Calculated properties

Compound & Space group & Theory & Result \\
\hline
K2InBiI6 & R3 & MVS & mean electron mass 0.40 electron masses \\
InGaNAs & P3m1 & PBEsol & shear modulus (Hill average) 39.39 GPa; Young's modulus (Hill average) 102.8 GPa; elastic constant C11 140.8 GPa; elastic constant C12 56.72 GPa; elastic constant C13 57.49 GPa; elastic constant C33 169.3 GPa \\